r²SCAN+U run on Cr3B7O13I boracite finished: quadrupole coupling size (I) = 13.3 MHz, highest NQR line (I) = 3.99 MHz
r²SCAN+rVV10 run on Ba2CaSn2Sb4 in C2/m, #12 finished: reflectance (450 nm) = 51 %, reflectance (550 nm) = 45 %, reflectance (633 nm) = 39 %, reflectance (650 nm) = 39 %
r²SCAN+rVV10 run on Cs2SrCaI6 in Fm-3m, #225 finished: calculated band gap = 4.3 eV
DFT-r2SCAN run on Y6C2O3N in C2/m, #12 finished: absorption of a small sphere in water (400 to 700 nm) = 13 μm²/μm³, absorption of a small sphere in water (700 to 1350 nm) = 20 μm²/μm³